Crystal & Space group & Theory & Remark & Result \\
\hline
VWAuPt & Pmmm & PET-OMat-S (machine-learned potential) & - & shear modulus (VRH average) 86.87 GPa; Young's modulus (Voigt–Reuss–Hill average) 230.9 GPa; Poisson's ratio (Voigt–Reuss–Hill average) 0.329; polycrystalline longitudinal sound velocity 4.497 km/s; v_t (polycrystal) 2.270 km/s; θ_D from elastic constants 304.3 K \\
In2Ga2Al3As7 & R3m & PET-MAD-S 1.6 (machine-learned potential) & - & shear modulus (VRH average) 34.50 GPa; Young's modulus (Voigt–Reuss–Hill average) 87.52 GPa; C11 114.8 GPa; C12 39.97 GPa; C13 32.44 GPa; C33 127.3 GPa \\
Na2LiInCl6 & R3 & PET-MAD-S 1.6 (machine-learned potential) & - & shear modulus (VRH average) 8.62 GPa; Young's modulus (Voigt–Reuss–Hill average) 21.86 GPa; C11 38.37 GPa; C12 13.41 GPa; C13 6.93 GPa; C33 19.99 GPa \\
ScAgGa & Imm2 & PET-OMat-S (machine-learned potential) & - & shear modulus (VRH average) 42.88 GPa; Young's modulus (Voigt–Reuss–Hill average) 109.6 GPa; Poisson's ratio (Voigt–Reuss–Hill average) 0.278; polycrystalline longitudinal sound velocity 4.628 km/s; v_t (polycrystal) 2.566 km/s; θ_D from elastic constants 319.4 K \\
CsLiZnO2 & I-4m2 & PBEsol & - & shear modulus (VRH average) 28.23 GPa; Young's modulus (Voigt–Reuss–Hill average) 72.57 GPa; C11 140.6 GPa; C12 20.24 GPa; C13 27.21 GPa \\
Ga2Ge2O7 & C2/m & SevenNet-l3i5 (machine-learned potential) & - & shear modulus (VRH average) 51.60 GPa; Young's modulus (Voigt–Reuss–Hill average) 138.0 GPa; Poisson's ratio (Voigt–Reuss–Hill average) 0.337; polycrystalline longitudinal sound velocity 6.414 km/s; v_t (polycrystal) 3.180 km/s; θ_D from elastic constants 467.6 K \\
Ba3SiS4O & R3m & MACE-MPA-0 (machine-learned potential) & - & shear modulus (VRH average) 11.55 GPa; Young's modulus (Voigt–Reuss–Hill average) 31.80 GPa; C11 76.40 GPa; C12 44.47 GPa; C13 25.66 GPa; C33 54.42 GPa \\
TiRh2Al & P4/mmm & PET-MAD-S 1.6 (machine-learned potential) & doubtful: it relaxed to a cell whose proportions differ from the given one's by over 8% & shear modulus (VRH average) 47.40 GPa; Young's modulus (Voigt–Reuss–Hill average) 130.0 GPa; C11 218.1 GPa; C12 110.9 GPa; C13 174.1 GPa; C33 223.1 GPa \\
SrZrSO6 & P312 & MACE-MPA-0 (machine-learned potential) & - & shear modulus (VRH average) 43.42 GPa; Young's modulus (Voigt–Reuss–Hill average) 113.2 GPa; C11 199.8 GPa; C12 100.8 GPa; C13 42.28 GPa; C33 134.3 GPa \\
Ta2WN3 & R32 & PET-OMAD-S (machine-learned potential) & - & shear modulus (VRH average) 192.2 GPa; Young's modulus (Voigt–Reuss–Hill average) 484.5 GPa; Γ-point frequency of the computational cell's topmost phonon branch 543.0 cm-1; ΔE_mix vs. P-6m2 WN and P-6m2 TaN -46.95 meV atom⁻¹; Poisson's ratio (Voigt–Reuss–Hill average) 0.260; polycrystalline longitudinal sound velocity 6.175 km/s \\
NbCuB & P-62m & MACE-MPA-0 (machine-learned potential) & - & shear modulus (VRH average) 91.03 GPa; Young's modulus (Voigt–Reuss–Hill average) 239.2 GPa; C11 294.8 GPa; C12 146.6 GPa; C13 185.9 GPa; C33 310.7 GPa \\
CaZnSi2N4 & I-4 & PET-OMAD-S+D3(BJ) (machine-learned potential) & - & shear modulus (VRH average) 68.90 GPa; Young's modulus (Voigt–Reuss–Hill average) 181.0 GPa; C11 319.8 GPa; C12 109.9 GPa; C13 145.9 GPa; C33 146.4 GPa \\
LaNi3Si & P4mm & MACE-MPA-0 (machine-learned potential) & - & shear modulus (VRH average) 28.95 GPa; Young's modulus (Voigt–Reuss–Hill average) 79.31 GPa; C11 153.9 GPa; C12 46.82 GPa; C13 93.32 GPa; C33 156.9 GPa \\
BaAgSb & P-6m2 & PET-OMAD-S (machine-learned potential) & - & shear modulus (VRH average) 23.50 GPa; Young's modulus (Voigt–Reuss–Hill average) 59.30 GPa; C11 95.43 GPa; C12 35.13 GPa; C13 19.02 GPa; C33 55.28 GPa \\
NaAgSe & Cmme & PET-MAD-S 1.6+D3(BJ) (machine-learned potential) & doubtful: it relaxed to a cell whose proportions differ from the given one's by over 8% & shear modulus (VRH average) 6.28 GPa; Young's modulus (Voigt–Reuss–Hill average) 17.44 GPa; Poisson's ratio (Voigt–Reuss–Hill average) 0.390; polycrystalline longitudinal sound velocity 2.798 km/s; v_t (polycrystal) 1.189 km/s; θ_D from elastic constants 134.8 K \\
Mg4STe2Se & Pm & PBEsol & - & shear modulus (VRH average) 13.81 GPa; Young's modulus (Voigt–Reuss–Hill average) 37.39 GPa; Γ-point frequency of the computational cell's topmost phonon branch 326.9 cm-1; ΔE_mix vs. Amm2 Mg4STe3 and Amm2 Mg4SSe3 15.30 meV atom⁻¹; Poisson's ratio (Voigt–Reuss–Hill average) 0.353; polycrystalline longitudinal sound velocity 4.252 km/s \\
LaGaOSe2 & Pbcm & HSE06 & - & shear modulus (VRH average) 37.76 GPa; Young's modulus (Voigt–Reuss–Hill average) 96.77 GPa; Γ-point frequency of the computational cell's topmost phonon branch 677.2 cm-1; Poisson's ratio (Voigt–Reuss–Hill average) 0.281; polycrystalline longitudinal sound velocity 4.452 km/s; v_t (polycrystal) 2.455 km/s \\
Mg6Pd2Cu & P-3m1 & PET-MAD-S 1.6 (machine-learned potential) & - & shear modulus (VRH average) 23.98 GPa; Young's modulus (Voigt–Reuss–Hill average) 63.70 GPa; C11 116.5 GPa; C12 50.87 GPa; C13 24.96 GPa; C33 123.0 GPa \\
SrLa2S2F4 & I4/mmm & PET-MAD-S 1.6 (machine-learned potential) & - & shear modulus (VRH average) 42.81 GPa; Young's modulus (Voigt–Reuss–Hill average) 110.7 GPa; C11 152.3 GPa; C12 54.45 GPa; C13 63.65 GPa; C33 132.7 GPa \\
SrAuSi & I-4m2 & PET-MAD-S 1.6 (machine-learned potential) & - & shear modulus (VRH average) 29.29 GPa; Young's modulus (Voigt–Reuss–Hill average) 75.82 GPa; C11 99.92 GPa; C12 25.32 GPa; C13 49.68 GPa; C33 113.3 GPa \\
ZrNb4VN6 & R3 & PET-OMat-S (machine-learned potential) & - & shear modulus (VRH average) 153.4 GPa; Young's modulus (Voigt–Reuss–Hill average) 392.6 GPa; C11 500.9 GPa; C12 201.3 GPa; C13 176.4 GPa; C33 565.1 GPa \\
VMoNbC3 & Imm2 & PET-OMat-S (machine-learned potential) & - & shear modulus (VRH average) 75.80 GPa; Young's modulus (Voigt–Reuss–Hill average) 209.3 GPa; Poisson's ratio (Voigt–Reuss–Hill average) 0.380; polycrystalline longitudinal sound velocity 7.284 km/s; v_t (polycrystal) 3.201 km/s; θ_D from elastic constants 494.2 K \\
HfSnSi2O8 & I-4m2 & PET-OMat-S (machine-learned potential) & - & shear modulus (VRH average) 94.05 GPa; Young's modulus (Voigt–Reuss–Hill average) 243.7 GPa; C11 363.8 GPa; C12 51.05 GPa; C13 139.4 GPa; C33 435.9 GPa \\
Na3SrCa2AsSb2 & Amm2 & PET-OMat-S (machine-learned potential) & - & shear modulus (VRH average) 22.83 GPa; Young's modulus (Voigt–Reuss–Hill average) 55.45 GPa; Γ-point frequency of the computational cell's topmost phonon branch 213.7 cm-1; ΔE_mix vs. P-62m Na3Sr3AsSb2 and P-62m Na3Ca3AsSb2 1.582 meV atom⁻¹; Poisson's ratio (Voigt–Reuss–Hill average) 0.214; polycrystalline longitudinal sound velocity 4.205 km/s \\
ZrAgGe2 & P4/nmm & SevenNet-l3i5 (machine-learned potential) & - & shear modulus (VRH average) 39.36 GPa; Young's modulus (Voigt–Reuss–Hill average) 105.7 GPa; C11 155.4 GPa; C12 111.7 GPa; C13 79.22 GPa; C33 157.4 GPa \\
V2W & I4/mmm & PET-OMat-S (machine-learned potential) & - & shear modulus (VRH average) 41.16 GPa; Young's modulus (Voigt–Reuss–Hill average) 115.8 GPa; C11 299.8 GPa; C12 156.6 GPa; C13 160.3 GPa; C33 302.9 GPa \\
NbRhSi & F-43m & SevenNet-l3i5+D3(BJ) (machine-learned potential) & - & shear modulus (VRH average) 45.98 GPa; Young's modulus (Voigt–Reuss–Hill average) 129.0 GPa; C11 268.7 GPa; C12 196.7 GPa; C44 54.14 GPa; Poisson's ratio (Voigt–Reuss–Hill average) 0.403 \\
Ti4AuCu & P4/mmm & PET-OMat-S (machine-learned potential) & - & shear modulus (VRH average) 53.83 GPa; Young's modulus (Voigt–Reuss–Hill average) 141.1 GPa; C11 189.9 GPa; C12 68.40 GPa; C13 108.7 GPa; C33 165.2 GPa \\
BaHfBi2O8 & C2/m & PBEsol & - & shear modulus (VRH average) 35.60 GPa; Young's modulus (Voigt–Reuss–Hill average) 89.29 GPa; Poisson's ratio (Voigt–Reuss–Hill average) 0.254; polycrystalline longitudinal sound velocity 3.780 km/s; v_t (polycrystal) 2.170 km/s \\
TiRhCo4 & F-43m & MACE-MPA-0 (machine-learned potential) & - & shear modulus (VRH average) 82.53 GPa; Young's modulus (Voigt–Reuss–Hill average) 218.4 GPa; C11 305.4 GPa; C12 156.5 GPa; C44 88.41 GPa; Poisson's ratio (Voigt–Reuss–Hill average) 0.323 \\
TiNi2Si2 & I4/mmm & PET-OMat-S (machine-learned potential) & - & shear modulus (VRH average) 54.77 GPa; Young's modulus (Voigt–Reuss–Hill average) 147.7 GPa; C11 191.2 GPa; C12 129.8 GPa; C13 146.5 GPa; C33 265.7 GPa \\
CaPtSiN & P4/nmm & PET-OMAD-S (machine-learned potential) & - & shear modulus (VRH average) 60.04 GPa; Young's modulus (Voigt–Reuss–Hill average) 155.5 GPa; C11 171.7 GPa; C12 106.1 GPa; C13 85.18 GPa; C33 249.6 GPa \\